Simulation summary

Q: What does PBEsol give for BaPtCdGa2 (#119)?
A: The density of states within about 0.2 eV of the Fermi level is 0.670 states/eV per atom.

Q: What does PBEsol give for W2Nb2C3 (C2/m)?
A: The density of states within about 0.2 eV of the Fermi level is 0.387 states/eV per atom.

Q: What does rev-vdW-DF2 give for MoTaS4 (#187) (under uniaxial strain of -1% in the [0001] direction)?
A: The density of states within about 0.2 eV of the Fermi level is 0.410 states/eV per atom.

Q: What does optB88-vdW give for TiHfN2 (R-3m)?
A: The density of states within about 0.2 eV of the Fermi level is 0.410 states/eV per atom and the mean Fermi velocity is 6.121 10⁵ m/s.

Q: What does MS-PBEl give for FeCoPt2Ni2 (#187) (pressure: 2 GPa)?
A: The density of states within about 0.2 eV of the Fermi level is 0.717 states/eV per atom, the spin polarisation near the Fermi level is -59.12 % and the largest spin moment on one atom is 3.097 μB.

Task: estimate the BEEF-vdW result for Si3Ge6C (R3m) (+2% uniaxial strain along [0001]).
Answer: density of states within about 0.2 eV of the Fermi level 0.057 states/eV per atom

Task: estimate the HSE06 result for InAl2N2Sb (#156).
Answer: density of states within about 0.2 eV of the Fermi level 0.152 states/eV per atom

Task: estimate the r2SCAN result for NiPd2Fe (#123) (+2% equibiaxial strain in (001), other strain components zero).
Answer: density of states within about 0.2 eV of the Fermi level 0.653 states/eV per atom, mean Fermi velocity 3.340 10⁵ m/s, spin polarisation near the Fermi level -64.44 %, largest spin moment on one atom 3.533 μB, orbital moment of the most magnetic element 0.056 μB and energy relative to the unstrained cell 12.61 meV/atom

Q: What does optPBE-vdW give for NaCa2Ga4 (#71)?
A: The density of states within about 0.2 eV of the Fermi level is 0.446 states/eV per atom.

Task: estimate the r2SCAN+rVV10 result for YNiCu (Pmma) (+1% biaxial strain in the (100) plane).
Answer: density of states within about 0.2 eV of the Fermi level 0.606 states/eV per atom, energy relative to the unstrained cell 0.978 meV/atom and mean in-plane stress, positive in tension 0.903 GPa

Task: estimate the PBEsol result for CoAg4Cu5 (#156).
Answer: density of states within about 0.2 eV of the Fermi level 0.455 states/eV per atom, spin polarisation near the Fermi level -30.90 % and largest spin moment on one atom 1.732 μB

Q: What does r2SCAN+D3(BJ)-ATM give for Ta5Rh (Cmmm) (+3% uniaxial strain along [100], other dimensions held) (remark: doubtful: the average over energy may be far from the value at the Fermi level itself, and can even change the other way)?
A: The density of states within about 0.2 eV of the Fermi level is 0.707 states/eV per atom.

Task: estimate the vdW-DF-cx result for LaCuO3 (#167) (biaxially strained by +1% in the (0001) plane).
Answer: density of states within about 0.2 eV of the Fermi level 0.287 states/eV per atom, energy relative to the unstrained cell 1.966 meV/atom and mean in-plane stress, positive in tension 2.560 GPa

Task: estimate the rSCAN result for Ti6Ga2P (#189).
Answer: density of states within about 0.2 eV of the Fermi level 0.775 states/eV per atom

Task: estimate the PBEsol result for Cr3Fe (#63) (biaxially strained by -1.6% in the (001) plane) (remark: doubtful: the cells may be in different spin or electronic states, so their differences needn't come from the stated change).
Answer: density of states within about 0.2 eV of the Fermi level 1.161 states/eV per atom

Task: estimate the PBEsol result for FeCo5Al4 (P4/mmm) (at 15 GPa).
Answer: density of states within about 0.2 eV of the Fermi level 0.457 states/eV per atom, spin polarisation near the Fermi level -1.11 %, largest spin moment on one atom 2.679 μB, magnetocrystalline anisotropy (positive for an easy axis) 0.012 meV/atom, magnetocrystalline anisotropy per volume (positive for an easy axis) 0.190 MJ/m³ and orbital moment of the most magnetic element 0.046 μB